DFT (r2SCAN) predicts that Au2IrBa8 [C2/m] has a worst-axis resistivity scaling figure of merit ρ_0 × λ of 57.9 ×10⁻¹⁶ Ω m².
DFT (r2SCAN) predicts that TlKCs2F6 [C2/m] has a ΔH_f of -2.7 eV per atom.
DFT (r2SCAN) gives Al2Mg3N4 [C2/c] a modulus of rigidity of 89.4 GPa, an E of 221 GPa, a Poisson's ratio (μ) of 0.24, a mass density of 3.13 g/cm^3, a hydrostatic bulk modulus of 132 GPa and a universal anisotropy index A^U of 1.6. When Al2Mg3N4 (hexagonal) is measured, the density is 3.05 g/cm³.
DFT (r2SCAN) predicts that SnRhBa [P4/nmm] has a Ba 5d projected DOS at the Fermi level (states/eV per Ba atom) of 0.92, a Rh 4d projected DOS at the Fermi level (states/eV per Rh atom) of 0.88, a Sn 5s projected DOS at the Fermi level (states/eV per Sn atom) of 0.021 and a Sn 5p projected DOS at the Fermi level (states/eV per Sn atom) of 0.54.